Computed values

metal-insulator-metal stack (amorphous SiO2, W(110) electrodes, O excess of 1.8 atoms/nm²), Si atom (bonded to 3 O at 1.65 to 1.70 Å and 2 W at 2.61 to 3.08 Å; 1.1 Å from the defect's centre; 2.4 Å into the amorphous SiO2 from the electrode's outer plane) at an O vacancy (1.7 Å into the amorphous SiO2 from the electrode's outer plane) in a stack
functional: r2SCAN ΔSCF
remark: atoms' shifts narrowly missed their lab check; one small model of the interface; the stack has a lower, rebuilt form; the oxide's binding energies are probably too high
Si 2p CEBE (zero at EF, scale calibrated to one measured line): 101.84 eV

monoclinic zirconium(IV) oxide (#14), (Si_Zr + N_O) complex, charge 0, spin 1/2, on the O site with 4 Zr at a mean 2.21 Å, about C1 symmetry, nucleus: O with 1 Si at 1.65 Å and 2 Zr at 2.09 to 2.19 Å, 2.66 Å from the atom with the most spin
functional: HSE06
remark: this charge is never the stable one
isotropic ¹⁷O hyperfine constant A_iso: -6.73 MHz
anisotropic ¹⁷O hyperfine coupling constant b (A∥ = a + 2b): -3.58 MHz
CQ(¹⁷O): -2.49 MHz
quadrupole asymmetry parameter: 0.43
Voronoi spin population of the atom: 0.019 electrons
spin-up minus spin-down s occupation in the atom's PAW sphere: 0.001 electrons

amorphous indium gallium oxide with an atomic In:Ga ratio of 1:2, H atom (neighbours Ga at 1.70 Å (which has 5 O), Ga at 1.76 Å (4 O); nearest O at 2.37 and 2.40 Å) at an O vacancy holding one H (charge 0; as H on metal; the missing O was bonded to 4 Ga; nearest metals Ga at 1.7 Å, Ga at 2.0 Å, Ga at 2.1 Å, Ga at 2.1 Å and Ga at 3.3 Å)
functional: LAK on r2SCAN geometries
remark: a learned potential made the glass; this form is never the stable one in HSE06
s-like net spin within the atom's PAW radius: 0.002 electrons

m-hafnium(IV) oxide, (N_i + Nb_Hf) complex, charge +1, spin 1/2, about C1 symmetry, nucleus: Hf with 6 O at 2.03 to 2.24 Å and 1 N at 2.21 Å, 2.21 Å from the atom with the most spin
functional: r2SCAN on HSE06 geometries
remark: hardly checked against measurements for such a metal; this charge is never the stable one; the isotropic part lacks core polarization
isotropic hyperfine coupling constant of ¹⁷⁷Hf: 5.70 MHz
¹⁷⁷Hf dipolar HFC A_dip (A∥ = A_iso + 2A_dip): 1.35 MHz

reaction (CH3)2NNH2* → N(CH3)2* + NH2* on Ru(0001) precovered with 1.3 cod per nm², 1.59 nm² cell, cod: 1,5-cyclooctadiene
functional: harmonic transition-state theory on rev-vdW-DF2
remark: this method missed its lab check on clean surfaces' barriers; any barrier to entering the layer is left out; may be too fast, as any rise to the separated fragments isn't counted
log₁₀ of the reaction probability per gas-surface collision at 300 °C, without blocking by the layer: 0.0

tetragonal iridium(IV) oxide (IrO2) (#136), rutile structure, uniaxial tensile stress along [110]
functional: r2SCAN
E_strain at tensile strain ε = 1%: 1.5 meV atom⁻¹
E_strain at tensile strain ε = 2.5%: 9.2 meV atom⁻¹
E_strain at tensile strain ε = 5%: 34.3 meV atom⁻¹
E_strain at tensile strain ε = 7.5%: 72.4 meV atom⁻¹
E_strain at tensile strain ε = 10%: 120.8 meV atom⁻¹
E_strain at tensile strain ε = 12.5%: 176.6 meV atom⁻¹

cubic tungsten mononitride (WN) (#221), Fe dissolved, chemical-potential range limited by precipitation of the pure elements or by vacancies forming spontaneously, without other compounds as competing phases
functional: r2SCAN
remark: not checked against measurements; this route is in doubt
equilibrium activation energy for diffusion by the interstitial mechanism, relative to its most stable site (W-rich limit): 6.93 eV
equilibrium activation energy for diffusion by the interstitial mechanism, relative to its most stable site (N-rich limit): 6.93 eV

bare TiC(100), ordered monolayer of the amine C4H11N (R-NH2 → RNH2*, R = butyl), 5.36 molecules per nm², 1 per cell
functional: BEEF-vdW on rev-vdW-DF2 geometries
remark: not checked against measurements
reaction energy per molecule relative to the uncoated surface and gas-phase molecules (negative = favorable): -0.71 eV
Φ_bare: 4.64 eV